First-principles data

r2SCAN predicts that neutral V_Li in rock-salt lithium fluoride (32 atoms per supercell) has a net spin magnetisation per cell of 1 Bohr magnetons and a maximum site-projected spin moment of 0.091 Bohr magnetons.
PBEsol predicts that neutral V_Rb in rock-salt rubidium hydride (space group Fm-3m) (32 atoms per supercell) has a net spin magnetisation per cell of 0.971 Bohr magnetons and a maximum site-projected spin moment of 0.036 Bohr magnetons.
PBEsol gives O_F (10-fold site) in sodium yttrium tetrafluoride (NaYF4) (space group R-3m) (dopant: O, 6.25%) a net spin magnetisation per cell of 1 Bohr magnetons and a maximum site-projected spin moment of 0.760 Bohr magnetons.
PBE+D3 predicts that Sn_Bi in BiC3InN6 (space group R3c) (1 out of 4) has a net spin magnetisation per cell of 1 Bohr magnetons and a maximum site-projected spin moment of 0.266 Bohr magnetons.
PBEsol predicts that neutral Li_i in ordered In0.4Ga0.4Al0.2P (space group Cm) (30 atoms per supercell) (remark: doubtful) has a net spin magnetisation per cell of 0.000 Bohr magnetons and a maximum site-projected spin moment of 0.000 Bohr magnetons.
PBEsol gives neutral Ta_Cu (site 2 of 3) in ordered Cu3Ta0.5Nb0.5Te4 (space group P-42m) (32 atoms per supercell) (remark: doubtful: the moment doesn't fit the electron count, so bands are partly filled on this k-mesh) a net spin magnetisation per cell of 0.887 Bohr magnetons and a maximum site-projected spin moment of 0.281 Bohr magnetons.
PBE+D3 gives neutral V_Ga in cubic gallium(III) phosphide (32 atoms per supercell) (remark: doubtful: the moment doesn't fit the electron count, so bands are partly filled on this k-mesh) a net spin magnetisation per cell of 1.888 Bohr magnetons and a maximum site-projected spin moment of 0.335 Bohr magnetons.
PBEsol gives Al_Sn in ordered MgSn0.5Si0.5N2 (space group I-4) (1 out of 4) a net spin magnetisation per cell of 0.923 Bohr magnetons and a maximum site-projected spin moment of 0.057 Bohr magnetons.
PBEsol predicts that C_N (site 3 of 6) in In2Ga3AlN6 (indium gallium aluminum nitride) (space group P3m1) (1 out of 24) (remark: doubtful) has a net spin magnetisation per cell of 0.222 Bohr magnetons and a maximum site-projected spin moment of 0.026 Bohr magnetons.
PW91 gives Ni substituting for Zn (site 1 of 2) in MgZn2O3 (space group P3m1) (25% Ni) a net spin magnetisation per cell of 2 Bohr magnetons and a maximum site-projected spin moment of 1.539 Bohr magnetons.
WC gives neutral V_Cu in 2H delafossite copper indium oxide (32 atoms per supercell) a net spin magnetisation per cell of 1 Bohr magnetons and a maximum site-projected spin moment of 0.129 Bohr magnetons.
PBE gives Zn_In (site 2 of 3) in ordered In0.375Ga0.625N (space group P3m1) (dopant: Zn, 16.7%) (remark: doubtful) a net spin magnetisation per cell of 0.215 Bohr magnetons and a maximum site-projected spin moment of 0.119 Bohr magnetons.
MS2 predicts that Ta_V in KNaVF6 (potassium sodium vanadium fluoride) (space group F-43m) (1 out of 4) has a net spin magnetisation per cell of 4 Bohr magnetons and a maximum site-projected spin moment of 1.268 Bohr magnetons.
PBE predicts that N_O (site 5 of 5) in Pb2HfSnO6 (lead hafnium tin oxide) (space group Amm2) (dopant: N, 16.7%) has a net spin magnetisation per cell of 1 Bohr magnetons and a maximum site-projected spin moment of 0.497 Bohr magnetons.
PBE gives neutral V_Pt in BaPt2S3 (barium platinum sulfide) (space group P41212) (24 atoms per supercell) (remark: doubtful: the moment doesn't fit the electron count, so bands are partly filled on this k-mesh) a net spin magnetisation per cell of 1.463 Bohr magnetons and a maximum site-projected spin moment of 0.247 Bohr magnetons.
TPSS gives a neutral N vacancy (site 4 of 6) in ZnAl6SnN8 (space group Pm) (32-atom cell) a net spin magnetisation per cell of 1 Bohr magnetons and a maximum site-projected spin moment of 0.097 Bohr magnetons.